Computed values

Compound, System, Method, Remark, "log10 of the net rate per site in s⁻¹ at 150 °C, ignoring competing reactions", "log10 of the net rate per site in s⁻¹ at 250 °C, ignoring competing reactions", "log10 of the net rate per site in s⁻¹ at 350 °C, ignoring competing reactions"
amorphous SiO2 surface with an OH density of 4.1 nm⁻², "reaction O-[C5H13O2Si]* + Hf(MeCp)2Me(OMe) → O-Hf(MeCp)2(OMe)* + [C5H13O2Si]Me (Hf(MeCp)2Me(OMe) = methoxo(methyl)bis(methylcyclopentadienyl)hafnium) at a full inhibitor layer of trimethoxy(propyl)silane (bound by Si(nPr)(OMe)3 + H* → SiC5H13O2* + CH4O; 2.8 per nm²), less one molecule per cell,, 1.45 nm² supercell, gas pressure 10 Pa", transition-state theory on rev-vdW-DF2//r²SCAN+rVV10, not checked against measurements; a spectator ligand has slipped on or left its metal; an unconfirmed saddle; one patch of a glass that a learned potential made; the separated products may be too high; the slab has a lower form; with estimated vibrations, -23.7, -19.8, -17.1